Simulation summary

α-PbO2-type SnO2 (Pbcn) | r2SCAN meta-GGA (remark: doubtful: two programs disagree under PBEsol) | reflectance R at λ = 589 nm 12.75 % | n at 589 nm 2.111 | k at 193 nm 0.582 [experimental value: SnO2 (rutile, P42/mnm): refractive index 2.006]
Ti2Zn3Rh3 (R-3m), 1 + 1 superlattice | OFR2 (remark: doubtful: it includes the strain energy of another functional's geometry) | E_form -0.42 eV per atom
CoPdMn2 (R-3m, rhombohedral) | HSE06 hybrid DFT (remark: doubtful) | average volume per atom 15.0 Å³ per atom
TaMoCoRh (Pmmm) | DFT (PBEsol) | density of states within about 0.4 eV of the Fermi energy 0.898 states/eV per atom | GH 102.3 GPa | Hill-averaged Young's modulus 272.2 GPa | Γ-point frequency of the computational cell's topmost phonon branch 251.1 1/cm | Poisson's ratio from the Hill-averaged bulk and shear moduli 0.331 | polycrystalline longitudinal sound velocity 5.569 km s⁻¹